When Sn₂SSe₃ [Cm, No. 8] (with the lattice vectors of Ge₂SSe₃) is calculated with GW (G0W0@HSE06), the computed E_gap is 2.73 eV.
When ZrMo₂Se₄Te₂ [Cm, No. 8] is calculated with HSE06 hybrid DFT, the computed E_gap is 0.00 eV.
When the hafnium aluminum gallium nitride Hf₆AlGaN [F-43m, No. 216] is calculated with DFT (PBEsol), the computed E_gap is 0.00 eV.
When V₇Ir intermetallic [I4/mmm, No. 139] is calculated with SG4, the computed E_gap is 0.00 eV.